Simulation summary

Crystal	Theory	Remark	Reaction energy for separately adsorbed reactants and products [eV]
elementary step Al(CH3)Cl2* + * → Al(CH3)Cl* + Cl* on Ni2Al3(10-11) with Al termination	r2SCAN+rVV10//rev-vdW-DF2	this method puts whole depositions too far uphill	0.21